- amorphous SiO2 with 4.1 OH per nm², Mo(C6H6)2 adsorbed, 1.45 nm² cell, gas at 10 Pa: transition-state theory on rev-vdW-DF2//r²SCAN+rVV10 (remark: not checked against measurements; a structure isn't fully relaxed; one patch of a glass that a learned potential made; the slab has a lower form) log10(θ) at adsorption-desorption equilibrium for the intact molecule, 250 °C, reactions ignored -4.8
- amorphous Si₃N₄ surface with 4.3 NH₂ nm⁻² and 4.3 NH nm⁻², MoCl5 adsorbed on a full inhibitor layer of benzenethiol (bound by PhSH + NH2* → C6H5S* + NH3; 3.4 per nm²), 1.16 nm² surface unit cell, gas-phase pressure of 10 Pa: transition-state theory on rev-vdW-DF2//r²SCAN+rVV10 (remark: not checked against measurements; one patch of a glass that a learned potential made; the slab has a lower form; with estimated vibrations) log10(θ) at adsorption-desorption equilibrium for the intact molecule, 400 °C, reactions ignored -9.5
- pristine Cu(111), octylphosphonic acid adsorbed, 1.48 nm² surface unit cell, gas-phase pressure of 10 Pa: transition-state theory on r²SCAN+rVV10 (remark: crowded by its periodic images) log10(θ) at adsorption-desorption equilibrium for the intact molecule, 250 °C, reactions ignored 0.0
- pristine Mo(110), H2 adsorbed on a full inhibitor layer of benzaldehyde (bound by benzaldehyde → C7H5O* + ½ H2; 2.0 per nm²), 1.54 nm² surface unit cell, gas-phase pressure of 10 Pa: transition-state theory on r²SCAN+rVV10 (remark: this method missed its lab check on layers' densities and losses) log10(θ) at adsorption-desorption equilibrium for the intact molecule, 250 °C, reactions ignored -7.1
- a-Al₂O₃ (7.2 OH/nm²), tricarbonyl(trimethylenemethane)ruthenium adsorbed on a full inhibitor layer of (dimethylamino)trimethylsilane (bound by SiMe3(NMe2) + H* → SiC3H9* + C2H7N; 2.7 per nm²), less one molecule per cell,, 1.11 nm² surface unit cell, gas-phase pressure of 10 Pa: transition-state theory on rev-vdW-DF2//r²SCAN+rVV10 (remark: not checked against measurements; one patch of a glass that a learned potential made; the slab has a lower form; with estimated vibrations) log10(θ) at adsorption-desorption equilibrium for the intact molecule, 250 °C, reactions ignored -8.7
- pristine Ru(0001), bis(ethylcyclopentadienyl)ruthenium adsorbed on a full inhibitor layer of 1,2,4-triazole (bound by triazole → C2H3N3*; 3.8 per nm²), 1.57 nm² surface unit cell, gas-phase pressure of 10 Pa: transition-state theory on r²SCAN+rVV10 (remark: not checked against measurements; with estimated vibrations) log10(θ) at adsorption-desorption equilibrium for the intact molecule, 250 °C, reactions ignored -6.6
- bare W(110), tetrakis(ethylmethylamido)hafnium adsorbed on a full inhibitor layer of trimethoxy(propyl)silane (bound by Si(nPr)(OMe)3 → SiC5H13O2* + CH2O* + ½ H2; 2.0 per nm²), less one molecule per cell,, 1.48 nm² cell, gas at 10 Pa: transition-state theory on rev-vdW-DF2//r²SCAN+rVV10 (remark: not checked against measurements; the reference layer relaxed to a lower form; with estimated vibrations) log10(θ) at adsorption-desorption equilibrium for the intact molecule, 250 °C, reactions ignored -6.2
- bare TiN(100), bis(ethylcyclopentadienyl)ruthenium adsorbed on a full inhibitor layer of dichlorodimethylsilane (bound by SiMe2Cl2 → SiC2H6Cl* + Cl*; 1.7 per nm²), 1.78 nm² cell, gas at 10 Pa: transition-state theory on r²SCAN+rVV10 (remark: not checked against measurements; with estimated vibrations) log10(θ) at adsorption-desorption equilibrium for the intact molecule, 250 °C, reactions ignored -5.4